5-cation-layer rutile (P42/mnm) TiO2(101) slab in vacuum, adsorbate-free by r2SCAN+rVV10 (remark: this method missed its lab check) → change from the bulk in the spacing between cation layers 1 and 2 (counted from the surface, mean of both faces) -4.8 %, change from the bulk in the spacing between cation layers 2 and 3 (counted from the surface, mean of both faces) 1.6 %